Task: estimate the DD-PBE0 on HSE06 geometries result for Y on Al's site next to a vacancy of Al in wurtzite AlN (P63mc) (charge -1, spin 1, about Cs symmetry, nucleus: Al with 4 N at 1.87 to 1.89 Å, 1.88 Å from the atom with the most spin, mean of 2 alike) (remark: the sign means little, as η is near 1).
Answer: ²⁷Al C<sub>Q</sub> 3.22 MHz

Q: What does DFT-r2SCAN give for N-substituted O site at the (101) twin boundary of monoclinic-phase HfO<sub>2</sub> (substitutional on O, 3.7 Å off the boundary plane, supercell charge -1, area per solute 0.82 nm²) (remark: not checked against measurements; no finite-size charge correction)?
A: The segregation energy E<sub>seg</sub> (zero: solute substituting in bulk HfO<sub>2</sub>, negative: bound) is -0.05 eV.

Task: estimate the DFT-r2SCAN result for Zn2SnO4 (P4122) with Ga on 6.25% of the Zn sites (1.5×10²¹ cm⁻³) (periodic array of neutral dopants, site beside 6 O, at the undoped r2SCAN lattice, site symmetry 2, no spin-orbit coupling) (remark: not checked against measurements; another form is close in energy, and other methods may prefer it).
Answer: v<sub>doped</sub>/v<sub>undoped</sub> (band velocity at the Fermi surface, supercell folding corrected) 1, spectral weight of the band crossing E<sub>F</sub> after unfolding 99 %, projection of the band onto Ga atoms at the Fermi surface 1.8 % and projected weight of the undoped band on the atom to be replaced, at the Fermi surface 1.1 %

Task: estimate the DFT-HSE06 result for Te on Si's site next to interstitial C in diamond cubic Si (Fd-3m) (net spin 0 μB at charge +2 and 1 μB at charge +1) (remark: such values missed their lab check).
Answer: energy released on relaxing charge state +2 from the equilibrium geometry of charge state +1 to its own 0.69 eV, Huang–Rhys S of the final charge state +2 after a vertical transition at the geometry of charge state +1 22, effective phonon energy ħΩ in charge state +2, along the +2/+1 configuration coordinate 31 meV, energy released on relaxing charge state +1 from the equilibrium geometry of charge state +2 to its own 0.31 eV, Huang–Rhys S of the final charge state +1 after a vertical transition at the geometry of charge state +2 11 and effective phonon energy ħΩ in charge state +1, along the +2/+1 configuration coordinate 28 meV

Task: estimate the r²SCAN+rVV10 result for the band of the skeletal bend at CH bonded to two C and Ir (mixed with the skeletal bend at Ir bonded to four C and two O; the higher in wavenumber of 2 such; one mode per cell) at the reacting site after the step O-H* + Ir(EtCp)(cod) → O-Ir(cod)* + EtCpH (cod = 1,5-cyclooctadiene) on α-cristobalite SiO<sub>2</sub>(101) surface with 4.9 single silanol groups per nm² (lateral cell size 1.6 nm²) (remark: the product may have lower forms).
Answer: weight of the assigned motion in the band 53 %

Q: What does DFT (LDA) give for perovskite CaTiO<sub>3</sub>:Sr,Zr (4 Sr_Ca + 4 Zr_Ti per 8 f.u.) (P1, one SQS, σ<sub>ij</sub> = 0, pseudocubic frame with a ≤ b ≤ c) (remark: not checked against measurements)?
A: The a is 3.896 Å, the b lattice parameter is 3.920 Å, the c-axis length is 3.956 Å and the cell volume divided by the number of formula units is 60.42 Å^3.

Task: estimate the HSE06 on r²SCAN geometries result for an O atom (bonded to 2 In and 1 Zn; to 3 In and 1 Zn without the defect; 1.62 Å from the defect) at interstitial H (charge +1; as a hydroxyl; nearest metals In at 2.5 Å, In at 2.6 Å, Zn at 2.6 Å, In at 2.7 Å and Zn at 2.7 Å) in amorphous oxide with a metal composition of In:Ga:Zn = 5:1:3 (remark: such values missed their lab check; a learned potential made the glass).
Answer: electric quadrupole coupling constant C_Q of the O-17 nucleus -2.25 MHz

Task: estimate the BEEF-vdW on rev-vdW-DF2 geometries result for an ordered monolayer of the thiol C6H5F9S (R-SH → RS* + H*, R = 1H,1H,2H,2H-perfluorohexyl, H* on a surface anion) on adsorbate-free GaN(10-10) (2.43 molecules/nm², 2 per cell) (remark: this kind of calculation missed its lab check; such changes were mostly too negative).
Answer: WF shift vs. uncoated substrate (flat-band vacuum-level step) 0.05 eV

Q: What does rev-vdW-DF2 give for monolayer SnSe2 on a polar monolayer of CuBiP2Se6 (√3×√3 on 1×1 cells, rotated by 30°, the polar layer strained to fit, the polar layer's dipole towards SnSe2, which lies on its side with the Cu) (remark: not checked against measurements)?
A: The SnSe<sub>2</sub> CBM referenced to the vacuum level on the polar-layer side is -5.491 eV.

Task: estimate the HSE06 on r²SCAN+rVV10 geometries result for polar orthorhombic (Pca21) Hf0.5Zr0.5O2 with Ce on 12.5% of the cation sites ((001) film at +2% biaxial strain, one quasi-random Hf14Zr14Ce4O64 cell, lowest unconstrained path found for polarization reversal in 32 formula units) (remark: not checked against measurements; the path passes a structure below both polar states).
Answer: barrier height for polarization switching 4.0 meV per formula unit

Q: What does r²SCAN with semicore states give for a Ga atom (bonded to 4 O at 1.84 to 1.86 Å) in a-GaZnO (Ga:Zn = 1:1) (non-defective cell, melt-quench realization 8) (remark: such values missed their lab check; a learned potential made the glass)?
A: The ⁷¹Ga C_Q is 9.4 MHz.

Task: estimate the r²SCAN+rVV10 result for a Cl atom (bonded to 2 Zn of the surface) of reacted HCl (split into Cl (on Zn) and H (on O)) on pristine wurtzite ZnO(10-10) (adsorbed at an areal density of 0.75/nm²) (remark: other products may be lower).
Answer: minimum Cl–Zn bond distance to the substrate 2.29 Å, length of the longest bond from chlorine to surface zinc 2.46 Å and perpendicular height above the outermost heavy atom of the adsorbate-free substrate 1.8 Å

Q: What does DFT-r2SCAN give for an O atom (bonded to 1 In and 2 Zn; 2.92 Å from the defect) at an O vacancy (charge +2; the missing O was bonded to 2 In and 1 Ga; nearest metals In at 2.3 Å, Ga at 2.6 Å, In at 2.8 Å, Zn at 3.0 Å and In at 3.8 Å) in amorphous oxide with a metal composition of In:Ga:Zn = 4:1:1 (remark: not checked against measurements; a learned potential made the glass; without the cell's charged background, about 0.2 eV higher per unit of positive charge; with the core hole its sign may differ)?
A: The O 1s binding energy shift in the initial-state approximation, relative to the O mean in the pristine film is -0.17 eV and the initial-state O 1s core-level shift (CLS) from the same atom's binding energy in the pristine structure is 0.22 eV.

Q: What does DFT-HSE06 give for Ti on Ga's site next to a vacancy of O in β-Ga2O3 (C2/m) (on the Ga site with 6 O neighbours at a mean 2.00 Å and the O site with 3 Ga neighbours at a mean 1.87 Å, net spin 1 μB at charge +2 and 0 μB at charge +1, in a metastable form at charge +2) (remark: one charge is never the lowest (negative U); the pair isn't bound at some charges; the host also self-traps holes; such barriers missed their lab check, and real ones can be far lower)?
A: The classical barrier for hole capture at charge state +1 (configuration-coordinate diagram) is 0.04 eV and the Marcus barrier for valence-band hole capture by the +1 charge state is 0.02 eV.

Task: estimate the r²SCAN with half a core hole result for an O atom (neighbours Zn at 1.96 Å (which has 4 O), In at 2.17 Å (6 O), In at 2.20 Å (6 O), In at 2.22 Å (6 O)) in amorphous oxide with a metal composition of In:Ga:Zn = 2:1:3 (defect-free quenched configuration #1, spectral broadening 1 eV, measured ZnO peak used as the energy calibration standard) (remark: such values missed their lab check; a learned potential made the glass).
Answer: O K-edge onset energy (σ = 0.25 Mb) 531.78 eV, O K-edge XAS centroid (528–548 eV) 538.44 eV, O K-edge NEXAFS peak position (1st of 3) 533.8 eV, position of the 2nd of 3 oxygen K-edge absorption peaks 539.1 eV and O K-edge photoabsorption peak location (no. 3 of 3) 545.5 eV

Q: What does rev-vdW-DF2 give for atomic I adsorbed on Si-terminated tetragonal MoSi2(112) precovered with 4.0 N(CH3)2 per nm² (1.24 nm² cell)?
A: The net adsorbate charge (Bader partitioning of the electron density) is -0.45 e, the work function shift upon adsorption is 0.31 eV and the highest adsorbate normal-mode frequency (harmonic approximation) is 108 cm⁻¹.